{"formula": "F6MnPd", "sg": "R-3, no. 148", "xc": "HSE", "calculated minimum direct energy gap [eV]": 3.53}
{"formula": "CaSn2O3", "sg": "Pcca", "xc": "HSE", "calculated band gap [eV]": 2.61}